Calculated properties

crystal; system; functional; remark; result
adsorbate-free AlN(10-10); ordered monolayer of the thiol C4H10S (R-SH → RS* + H*, R = butyl, H* on a surface anion), areal density 2.59 nm⁻², 2-molecule supercell; BEEF-vdW on rev-vdW-DF2 geometries; not checked against measurements; energy change per molecule on reaction of the gas with the uncoated surface (negative if energy is released) -3.01 eV
adsorbate-free GaN(10-10); ordered monolayer of the carboxylic acid C8H8O2 (R-COOH → RCOO* + H*, R = benzyl, H* on a surface anion), areal density 3.04 nm⁻², 1-molecule supercell; r2SCAN+rVV10 on rev-vdW-DF2 geometries; not checked against measurements; energy change per molecule on reaction of the gas with the uncoated surface (negative if energy is released) -4.19 eV
adsorbate-free RuAl(110); ordered monolayer of the carboxylic acid C13H23F3O2 (R-COOH → RCOO* + ½ H2, R = 12,12,12-trifluorododecyl), areal density 3.99 nm⁻², 1-molecule supercell; r2SCAN+rVV10 on rev-vdW-DF2 geometries; "not checked against measurements; r2SCAN+rVV10's magnetism here may be an artefact"; "energy change per molecule on reaction of the gas with the uncoated surface (negative if energy is released) -2.34 eV; WF of the uncoated surface 4.81 eV"
(111) face of bare iridium; ordered monolayer of the phosphonic acid C11H25O3P (R-PO(OH)2 → RPO3H* + ½ H2, R = undecyl), areal density 4.49 nm⁻², 2-molecule supercell; optB88-vdW on rev-vdW-DF2 geometries; "not checked against measurements; a thicker slab probably binds a little more strongly"; energy change per molecule on reaction of the gas with the uncoated surface (negative if energy is released) -2.60 eV
bare rutile TiO2(110); ordered monolayer of the amine C12H27N (R-NH2 → RNH2*, R = dodecyl), 3.49 molecules per nm², 2 per cell; r2SCAN+rVV10 on rev-vdW-DF2 geometries; "not checked against measurements; sensitive to the slab's thickness"; energy change per molecule on reaction of the gas with the uncoated surface (negative if energy is released) -2.27 eV
bare MgO(100); ordered monolayer of the amine C6H7N (R-NH2 → RNH2*, R = phenyl), 3.79 molecules per nm², 2 per cell; rev-vdW-DF2; not checked against measurements; "energy change per molecule on reaction of the gas with the uncoated surface (negative if energy is released) -0.92 eV; grafting energy per unit area from the vapour onto the ungrafted surface (negative = favourable) -3.5 eV/nm²"
(111) face of bare rhodium; ordered monolayer of the carboxylic acid C12H22O2 (R-COOH → RCOO* + ½ H2, R = undec-10-enyl), areal density 5.36 nm⁻², 1-molecule supercell; rev-vdW-DF2; not checked against measurements; "energy change per molecule on reaction of the gas with the uncoated surface (negative if energy is released) -1.61 eV; grafting energy per unit area from the vapour onto the ungrafted surface (negative = favourable) -8.7 eV/nm²; WF of the uncoated surface 5.46 eV"
bare Co(0001); ordered monolayer of the phosphonic acid C10H6F17O3P (R-PO(OH)2 → RPO3H* + ½ H2, R = 1H,1H,2H,2H-perfluorodecyl), 3.17 molecules per nm², 1 per cell; r2SCAN+rVV10 on rev-vdW-DF2 geometries; not checked against measurements; "energy change per molecule on reaction of the gas with the uncoated surface (negative if energy is released) -2.58 eV; WF of the uncoated surface 5.11 eV"
unmodified WO3(001) in the monoclinic phase; ordered monolayer of the phosphonic acid C6H6F9O3P (R-PO(OH)2 → RPO3H* + H*, R = 1H,1H,2H,2H-perfluorohexyl, H* on a surface anion), areal density 1.84 nm⁻², 1-molecule supercell; BEEF-vdW on rev-vdW-DF2 geometries; "not checked against measurements; protons moved, so the layer isn't quite the equation's product"; energy change per molecule on reaction of the gas with the uncoated surface (negative if energy is released) -1.95 eV
(100) face of bare copper; ordered monolayer of the thiol C11H25NS (R-SH → RS* + ½ H2, R = 11-aminoundecyl), areal density 3.94 nm⁻², 1-molecule supercell; BEEF-vdW on rev-vdW-DF2 geometries; "not checked against measurements; without the metal adatoms that real thiolates bind"; energy change per molecule on reaction of the gas with the uncoated surface (negative if energy is released) -1.75 eV
bare WC(0001), ending in W; ordered monolayer of the carboxylic acid C9H18O2 (R-COOH → RCOO* + ½ H2, R = octyl), areal density 5.47 nm⁻², 2-molecule supercell; r2SCAN+rVV10 on rev-vdW-DF2 geometries; not checked against measurements; "energy change per molecule on reaction of the gas with the uncoated surface (negative if energy is released) -2.70 eV; WF of the uncoated surface 5.15 eV"
(110) face of bare tungsten; ordered monolayer of the thiol C11H25NS (R-SH → RS* + ½ H2, R = 11-aminoundecyl), areal density 4.04 nm⁻², 2-molecule supercell; BEEF-vdW on rev-vdW-DF2 geometries; not checked against measurements; "energy change per molecule on reaction of the gas with the uncoated surface (negative if energy is released) -2.79 eV; WF of the uncoated surface 5.07 eV"
bare Au(111); ordered monolayer of the phosphonic acid C2H7O3P (R-PO(OH)2 → RPO3H* + ½ H2, R = ethyl), 4.58 molecules per nm², 1 per cell; optB88-vdW on rev-vdW-DF2 geometries; "not checked against measurements; without the herringbone reconstruction"; energy change per molecule on reaction of the gas with the uncoated surface (negative if energy is released) -0.72 eV
bare Ti(0001); ordered monolayer of the thiol C18H38S (R-SH → RS* + ½ H2, R = octadecyl), 3.85 molecules per nm², 2 per cell; optB88-vdW on rev-vdW-DF2 geometries; "not checked against measurements; r2SCAN+rVV10's magnetism here may be an artefact; without spin, though the layer may be magnetic"; energy change per molecule on reaction of the gas with the uncoated surface (negative if energy is released) -4.93 eV
adsorbate-free TiN(100); ordered monolayer of the alkyne C12H5F17 (R-C≡CH → RCC* + ½ H2, R = 1H,1H,2H,2H-perfluorodecyl), areal density 2.8 nm⁻², 1-molecule supercell; BEEF-vdW on rev-vdW-DF2 geometries; not checked against measurements; "energy change per molecule on reaction of the gas with the uncoated surface (negative if energy is released) -0.98 eV; WF of the uncoated surface 3.15 eV"
bare w-ZnO(10-10); ordered monolayer of the carboxylic acid C12H24O3 (R-COOH → RCOO* + H*, R = 11-hydroxyundecyl, H* on a surface anion), areal density 2.98 nm⁻², 1-molecule supercell; BEEF-vdW on rev-vdW-DF2 geometries; not checked against measurements; energy change per molecule on reaction of the gas with the uncoated surface (negative if energy is released) -2.81 eV
hydrogen-terminated germanium (111) surface with a single hydrogen atom on every outermost germanium atom; ordered monolayer of the alkyne C12H5F17 (Ge-H* + R-C≡CH → Ge-CH=CHR*, R = 1H,1H,2H,2H-perfluorodecyl), areal density 2.41 nm⁻², 1-molecule supercell; BEEF-vdW on rev-vdW-DF2 geometries; not checked against measurements; energy change per molecule on reaction of the gas with the uncoated surface (negative if energy is released) -2.46 eV
clean (1-102) facet of α-phase Al2O3; ordered monolayer of the phosphonic acid C18H39O3P (R-PO(OH)2 → RPO3H* + H*, R = octadecyl, H* on a surface anion), areal density 4.11 nm⁻², 1-molecule supercell; rev-vdW-DF2; not checked against measurements; "energy change per molecule on reaction of the gas with the uncoated surface (negative if energy is released) -5.46 eV; grafting energy per unit area from the vapour onto the ungrafted surface (negative = favourable) -22.4 eV/nm²"
(110) face of bare niobium; ordered monolayer of the carboxylic acid C5H10O2 (R-COOH → RCOO* + ½ H2, R = butyl), areal density 5.21 nm⁻², 2-molecule supercell; optB88-vdW on rev-vdW-DF2 geometries; "not checked against measurements; a carboxylate has bent over, and binds through its carbon too"; energy change per molecule on reaction of the gas with the uncoated surface (negative if energy is released) -3.43 eV
(110) face of bare tantalum; ordered monolayer of the phosphonic acid C11H23O3P (R-PO(OH)2 → RPO3H* + ½ H2, R = undec-10-enyl), areal density 3.72 nm⁻², 2-molecule supercell; r2SCAN+rVV10 on rev-vdW-DF2 geometries; not checked against measurements; "energy change per molecule on reaction of the gas with the uncoated surface (negative if energy is released) -4.21 eV; WF of the uncoated surface 5.00 eV"
bare ZrN(100); ordered monolayer of the thiol C4H10S (R-SH → RS* + ½ H2, R = butyl), 3.82 molecules per nm², 2 per cell; r2SCAN+rVV10 on rev-vdW-DF2 geometries; not checked against measurements; "energy change per molecule on reaction of the gas with the uncoated surface (negative if energy is released) -2.36 eV; WF of the uncoated surface 2.29 eV"
bare hexagonal La2O3(0001); ordered monolayer of the thiol C6H6S (R-SH → RS* + H*, R = phenyl, H* on a surface anion), areal density 2.99 nm⁻², 2-molecule supercell; optB88-vdW on rev-vdW-DF2 geometries; "not checked against measurements; includes a rearrangement of the surface"; energy change per molecule on reaction of the gas with the uncoated surface (negative if energy is released) -1.68 eV
(110) face of bare molybdenum; ordered monolayer of the amine C6H7N (R-NH2 → RNH2*, R = phenyl), areal density 3.58 nm⁻², 1-molecule supercell; BEEF-vdW on rev-vdW-DF2 geometries; "not checked against measurements; a ring has leant over, and binds through its carbons"; energy change per molecule on reaction of the gas with the uncoated surface (negative if energy is released) -0.46 eV
adsorbate-free NiAl(110); ordered monolayer of the thiol C8H18S (R-SH → RS* + ½ H2, R = octyl), areal density 4.33 nm⁻², 1-molecule supercell; optB88-vdW on rev-vdW-DF2 geometries; not checked against measurements; energy change per molecule on reaction of the gas with the uncoated surface (negative if energy is released) -2.00 eV
bare Al(111); ordered monolayer of the phosphonic acid C7H9O3P (R-PO(OH)2 → RPO3H* + ½ H2, R = benzyl), 4.15 molecules per nm², 2 per cell; BEEF-vdW on rev-vdW-DF2 geometries; "not checked against measurements; a thicker slab binds a little more weakly"; energy change per molecule on reaction of the gas with the uncoated surface (negative if energy is released) -2.38 eV
bare tetragonal SrTiO3(001), SrO-ended; ordered monolayer of the phosphonic acid C10H6F17O3P (R-PO(OH)2 → RPO3H* + H*, R = 1H,1H,2H,2H-perfluorodecyl, H* on a surface anion), areal density 1.65 nm⁻², 1-molecule supercell; r2SCAN+rVV10 on rev-vdW-DF2 geometries; "not checked against measurements; protons moved, so the layer isn't quite the equation's product"; energy change per molecule on reaction of the gas with the uncoated surface (negative if energy is released) -4.46 eV
bare θ-TaN(0001), ending in Ta; ordered monolayer of the carboxylic acid C13H26O2 (R-COOH → RCOO* + ½ H2, R = dodecyl), 5.38 molecules per nm², 2 per cell; BEEF-vdW on rev-vdW-DF2 geometries; "not checked against measurements; the uncoated surface has a lower, rebuilt form; a carboxylate has bent over, and binds through its carbon too"; energy change per molecule on reaction of the gas with the uncoated surface (negative if energy is released) -2.84 eV
bare Pd(111); ordered monolayer of the carboxylic acid C19H38O2 (R-COOH → RCOO* + ½ H2, R = octadecyl), 4.36 molecules per nm², 2 per cell; rev-vdW-DF2; "not checked against measurements; r2SCAN+rVV10's magnetism here may be an artefact"; "energy change per molecule on reaction of the gas with the uncoated surface (negative if energy is released) -1.78 eV; grafting energy per unit area from the vapour onto the ungrafted surface (negative = favourable) -7.8 eV/nm²; WF of the uncoated surface 5.57 eV"
(0001) face of bare rhenium; ordered monolayer of the carboxylic acid C13H26O2 (R-COOH → RCOO* + ½ H2, R = dodecyl), areal density 5.08 nm⁻², 1-molecule supercell; rev-vdW-DF2; not checked against measurements; "energy change per molecule on reaction of the gas with the uncoated surface (negative if energy is released) -2.32 eV; grafting energy per unit area from the vapour onto the ungrafted surface (negative = favourable) -11.8 eV/nm²; WF of the uncoated surface 5.29 eV"
(111) face of bare silver; ordered monolayer of the phosphonic acid C18H39O3P (R-PO(OH)2 → RPO3* + H2, R = octadecyl), areal density 3.47 nm⁻², 1-molecule supercell; rev-vdW-DF2; not checked against measurements; "energy change per molecule on reaction of the gas with the uncoated surface (negative if energy is released) -1.29 eV; grafting energy per unit area from the vapour onto the ungrafted surface (negative = favourable) -4.5 eV/nm²; WF of the uncoated surface 4.76 eV"
bare CoSi2(111), ending in a Si-Co-Si trilayer; ordered monolayer of the thiol C18H38S (R-SH → RS* + ½ H2, R = octadecyl), areal density 3.28 nm⁻², 2-molecule supercell; BEEF-vdW on rev-vdW-DF2 geometries; not checked against measurements; "energy change per molecule on reaction of the gas with the uncoated surface (negative if energy is released) -2.35 eV; WF of the uncoated surface 5.37 eV"
adsorbate-free rutile-type SnO2(110); ordered monolayer of the amine C8H19N (R-NH2 → RNH2*, R = octyl), areal density 3.11 nm⁻², 2-molecule supercell; optB88-vdW on rev-vdW-DF2 geometries; "not checked against measurements; sensitive to the slab's thickness"; energy change per molecule on reaction of the gas with the uncoated surface (negative if energy is released) -2.68 eV